* cubic perovskite BaNbO3, Cs_Ba, 1 out of 8: PBEsol+DMFT long-time d-shell moment in the paramagnet (maximum over sites) 0.133 μ_B, largest unscreened (instantaneous) d-shell local moment 1.469 μ_B